[r2SCAN] CdTm (No. 221), on the lattice of TmZn (remark: doubtful): average DOS within approximately ±0.2 eV of the Fermi level = 3.643 states/eV per atom
[vdW-DF-cx] RePtSe2Te2 (No. 6): average DOS within approximately ±0.2 eV of the Fermi level = 0.555 states/eV per atom
[PBE] Rh3W (No. 194), -1% biaxial strain in the (0001) plane: average DOS within approximately ±0.2 eV of the Fermi level = 0.781 states/eV per atom, total energy per atom referenced to zero strain = 5.178 meV/atom, avg. in-plane stress (+ = tension) = -5.687 GPa
[rev-vdW-DF2] CdGePSb (No. 160): average DOS within approximately ±0.2 eV of the Fermi level = 0.526 states/eV per atom, mean Fermi velocity ⟨vF⟩ = 3.605 10⁵ m/s
[LAK] Cu4Ni (No. 12), +1.5% biaxial strain in the (001) plane: average DOS within approximately ±0.2 eV of the Fermi level = 0.450 states/eV per atom
[PBE] Al6TaNb (No. 12): average DOS within approximately ±0.2 eV of the Fermi level = 0.141 states/eV per atom
[PW91] AgMo (No. 65): average DOS within approximately ±0.2 eV of the Fermi level = 0.735 states/eV per atom
[PBE] InAu2Ca (No. 225): average DOS within approximately ±0.2 eV of the Fermi level = 0.381 states/eV per atom, mean Fermi velocity ⟨vF⟩ = 9.419 10⁵ m/s, Drude ħω_p (rms average over x, y and z) = 6.440 eV, mean ρ0 × λ over crystal directions = 11.67 10⁻¹⁶ Ω m²
[LDA] Ag2Li (No. 10), +1.5% uniaxial strain along [010]: average DOS within approximately ±0.2 eV of the Fermi level = 0.256 states/eV per atom, total energy per atom referenced to zero strain = 0.590 meV/atom, uniaxial stress (tension positive) = 0.848 GPa
[LAK] NbMoRu6 (P4/mmm), +3% biaxial strain in the (001) plane, other dimensions held: average DOS within approximately ±0.2 eV of the Fermi level = 1.071 states/eV per atom
[r2SCAN+D3(BJ)] ReSSe (No. 187): average DOS within approximately ±0.2 eV of the Fermi level = 0.952 states/eV per atom
[LDA] TaTiC2 (No. 123): average DOS within approximately ±0.2 eV of the Fermi level = 0.306 states/eV per atom, mean Fermi velocity ⟨vF⟩ = 6.677 10⁵ m/s
[LAK] LaRu3As2 (P6/mmm), +1.6% biaxial strain in the (0001) plane: average DOS within approximately ±0.2 eV of the Fermi level = 0.580 states/eV per atom
[rev-vdW-DF2] trigonal GeSb2Te4 (remark: doubtful): average DOS within approximately ±0.2 eV of the Fermi level = 0.310 states/eV per atom
[LDA] SnCdN2 (No. 160): average DOS within approximately ±0.2 eV of the Fermi level = 0.142 states/eV per atom
[LDA] Li2MgTl (Fm-3m): average DOS within approximately ±0.2 eV of the Fermi level = 0.306 states/eV per atom, mean Fermi velocity ⟨vF⟩ = 10.22 10⁵ m/s, Drude ħω_p (rms average over x, y and z) = 6.711 eV, mean ρ0 × λ over crystal directions = 11.17 10⁻¹⁶ Ω m²
[LDA] Sn4SSeTe2 (No. 6), on the lattice of Pb4SSeTe2: average DOS within approximately ±0.2 eV of the Fermi level = 0.105 states/eV per atom
[PBE] Sn3C2Ge (No. 119) (remark: doubtful): average DOS within approximately ±0.2 eV of the Fermi level = 0.097 states/eV per atom
[RPBE] HfZrN2 (P-6m2): average DOS within approximately ±0.2 eV of the Fermi level = 0.253 states/eV per atom
[PBE] Pt2GePb (No. 31): average DOS within approximately ±0.2 eV of the Fermi level = 0.382 states/eV per atom
[PBE] AlCuBe4 (No. 216), -4.5% biaxial strain in the (110) plane, other dimensions held: average DOS within approximately ±0.2 eV of the Fermi level = 0.137 states/eV per atom, avg. in-plane stress (+ = tension) = -18.29 GPa
[AM05] PdPtFeMn (No. 65): average DOS within approximately ±0.2 eV of the Fermi level = 0.993 states/eV per atom, spin polarization ratio near the Fermi energy = -44.23 %, largest on-site spin moment = 3.494 μB
[PBEsol] AlVHf3Si3 (No. 6), +3.6% uniaxial strain along [010], other dimensions held: average DOS within approximately ±0.2 eV of the Fermi level = 0.358 states/eV per atom, total energy per atom referenced to zero strain = 15.58 meV/atom, uniaxial stress (tension positive) = 8.302 GPa
[PBEsol] Ni2OsSi (No. 225): average DOS within approximately ±0.2 eV of the Fermi level = 1.052 states/eV per atom, mean Fermi velocity ⟨vF⟩ = 2.076 10⁵ m/s
[r2SCAN] VPBr, ultrathin sheet, +2% biaxial strain in its plane: average DOS within approximately ±0.2 eV of the Fermi level = 0.550 states/eV per atom, largest on-site spin moment = 0.426 μB
[SCAN] Mg3W2 (No. 69): average DOS within approximately ±0.2 eV of the Fermi level = 0.458 states/eV per atom
[LDA] PbVAs2Cl2 (No. 10), at 0.5 GPa: average DOS within approximately ±0.2 eV of the Fermi level = 0.585 states/eV per atom, spin polarization ratio near the Fermi energy = 36.44 %, largest on-site spin moment = 0.639 μB
[PBE] RuTiBa2O6 (No. 25): average DOS within approximately ±0.2 eV of the Fermi level = 0.368 states/eV per atom, spin polarization ratio near the Fermi energy = 16.05 %, largest on-site spin moment = 0.306 μB
[LDA] PbBi2SnO6 (P4/mmm): average DOS within approximately ±0.2 eV of the Fermi level = 0.161 states/eV per atom
[SCAN] NaAsTe2 (No. 127), at 3 GPa: average DOS within approximately ±0.2 eV of the Fermi level = 0.541 states/eV per atom
[revPBE+D3(BJ)] CuSnO2, ultrathin sheet (remark: doubtful): average DOS within approximately ±0.2 eV of the Fermi level = 0.252 states/eV per atom
[RPBE] PdCo3B2 (No. 42), +1.5% uniaxial strain along [001]: average DOS within approximately ±0.2 eV of the Fermi level = 1.168 states/eV per atom, spin polarization ratio near the Fermi energy = -58.01 %, largest on-site spin moment = 1.084 μB